- Cs3Li2F5 in Amm2: r2SCAN0 calculated least direct gap 8.27 eV, density 4.02 g/cm³, energy above competing phases 111 meV/atom
- SrBiO2Cl(010) in #63: r2SCAN+rVV10 ionization energy 6.12 eV
- Cs2AgIrO5 in #42: r²SCAN largest atomic moment 0.59 μB, magnetisation 0.00 T, lead of parallel spins over the best other order -3 meV per magnetic atom
- Mn4NBr5 in #82: r2SCAN+U+rVV10 density 3.92 g/cm³, energy above competing phases 144 meV/atom